{"compound": "In5PtCa", "space_group": "P4/mmm, tetragonal", "method": "LDA", "average DOS within approximately ±0.2 eV of the Fermi level [states/eV per atom]": 0.334}
{"compound": "ordered Mn3Al0.5Ga0.5N", "space_group": "Fm-3m, cubic", "method": "HSE", "average DOS within approximately ±0.2 eV of the Fermi level [states/eV per atom]": 0.381, "DOS spin polarization near EF [%]": -21.65, "largest on-site spin moment [μ_B]": 3.843}